First-principles data

Compound & System & Functional & Remark & Result \\
\hline
MoO(NH$_{2}$)Cl$_{4}$* → MoO(HCl)(NH)Cl$_{3}$* on the Mo/N-terminated β-Mo$_{2}$N(001) surface & - & RPBE//rev-vdW-DF2 & this method puts whole depositions too far uphill & reaction energy (each species adsorbed separately) 0.50 eV \\
amorphous Al2O3 with 7.2 OH per nm² & reaction BuPO3H2 → O2P(OH)Bu* + H* (by O-H scission; BuPO3H2 = butylphosphonic acid), 1.11 nm² cell & HSE06-D3(BJ)//r²SCAN+rVV10 & not checked against measurements; one patch of a glass that a learned potential made; other bonds change too; the slab has a lower form & reaction energy (from the separated reactants to the adsorbed products, with the surface annealed) -2.30 eV \\
decomposition of adsorbed SiFI$_{2}$ to adsorbed SiFI and adsorbed I on the silicon-terminated (10$\bar{1}$1) face of hexagonal MoSi$_{2}$ & - & optB88-vdW//rev-vdW-DF2 & not checked against measurements; an adsorbate has partly split; the surface itself rearranges & reaction energy (each species adsorbed separately) -0.77 eV \\
reaction Ni(iPr-amd)* → Ni(CH3CH(CH2)NC(CH3)NCH(CH3)CH3)* + H* on Al/Ni-terminated NiAl(110) & iPr-amd: N,N'-diisopropylacetamidinate & rev-vdW-DF2 & this method puts whole depositions too far uphill & reaction energy (each species adsorbed separately) 0.47 eV \\
bare (100) face of TiN & reaction HfCl4 → HfCl3* + Cl* at a full inhibitor layer of pyridine (bound by pyridine → C5H4N* + ½ H2; 4.5 per nm²), 1.78 nm² cell & optB88-vdW//r²SCAN+rVV10 & not checked against measurements; other bonds change too; the inhibitors move aside, over an unknown barrier & reaction energy (from the separated reactants to the adsorbed products) 0.18 eV \\
bare Ru(0001) & reaction HfI4 → HfI3* + I* at a full inhibitor layer of ethanol (bound by EtOH → C2H5O* + ½ H2; 5.7 per nm²), less one molecule per cell,, 1.57 nm² cell & rev-vdW-DF2//r²SCAN+rVV10 & not checked against measurements; the inhibitors move aside, over an unknown barrier & reaction energy (from the separated reactants to the adsorbed products) -2.83 eV \\
Co(PF$_{3}$)$_{4}$* → Co(PF$_{3}$)$_{3}$* + PF$_{3}$* on Co/Si-terminated CoSi(100) & - & optB88-vdW//rev-vdW-DF2 & this method puts whole depositions too far uphill & reaction energy (each species adsorbed separately) -2.27 eV \\
bare W(110) & reaction Hf(NEtMe)4 → C12H31HfN4* + H* (by C-H scission; Hf(NEtMe)4 = tetrakis(ethylmethylamido)hafnium), 1.13 nm² cell & r²SCAN+rVV10 & not checked against measurements & reaction energy (from the separated reactants to the adsorbed products) -4.76 eV \\
amorphous SiO$_{2}$ surface with an OH density of 4.1 nm⁻² & reaction [C4H9O3P]H* + Hf(NEtMe)4 → [C4H9O3P]Hf(NEtMe)3* + HNEtMe (Hf(NEtMe)4 = tetrakis(ethylmethylamido)hafnium) at a full inhibitor layer of butylphosphonic acid (bound by BuPO3H2 + OH* → PC4H10O3* + H2O; 3.4 per nm²), less one molecule per cell,, 1.45 nm² cell & rev-vdW-DF2//r²SCAN+rVV10 & not checked against measurements; a chelated product may be lower; one patch of a glass that a learned potential made; the slab has a lower form & reaction energy (from the separated reactants to the adsorbed products) -2.35 eV; reaction energy (from the separated reactants to the separated products) -1.88 eV \\
reaction SiIN(C(CH3)(NCH3))(CH3)* → SiN(C(CH3)(NCH3))(CH3)* + I* on Sc/Si-terminated ScSi(010) (axes c < a < b) & - & rev-vdW-DF2 & not checked against measurements; the program warned about an electronic state & reaction energy (each species adsorbed separately) -1.26 eV \\
RhCl(PF₃)₂* → RhCl(PF₃)* + PF₃* on Al/Rh-terminated RhAl(110) & - & optB88-vdW//rev-vdW-DF2 & this method puts whole depositions too far uphill & reaction energy (each species adsorbed separately) -0.92 eV \\
reaction Ir(EtCp)* → Ir(cyclo[C(CHCH3)CHCHCHCH])* + H* on Ir(211) & - & rev-vdW-DF2 & this method puts whole depositions too far uphill & reaction energy (each species adsorbed separately) -0.89 eV \\
clean Si(001)-(2×1) & reaction SiCl2(g) → SiCl2* (addition to dangling bonds; the Si atom bridges the two sites) at neighbouring atoms of two dimers in one row (bare Ge and bare Ge), 2.36 nm² cell & RPBE//r²SCAN+rVV10 & not checked against measurements; a state with two lone dangling bonds may have a lower, spin-polarized form & reaction energy (from the separated reactants to the product) -1.15 eV \\
the reaction CHC* → C2* + H* on Co(0001) & - & RPBE//rev-vdW-DF2 & not checked against measurements & reaction energy (each species adsorbed separately) 0.53 eV \\
reaction Ti(CH3CH(CH3)O)2* → Ti(CH3CH(CH3)O)* + CH3CH(CH3)O* on Al-terminated γ-TiAl(110) & - & optB88-vdW//rev-vdW-DF2 & this method puts whole depositions too far uphill & reaction energy (each species adsorbed separately) 0.80 eV \\
CH$_{4}$* -> CH$_{3}$* + H* on RhSi(011) with the MnP structure, Si-terminated, in the b < a < c setting & - & optB88-vdW//rev-vdW-DF2 & not checked against measurements & reaction energy (each species adsorbed separately) -0.33 eV \\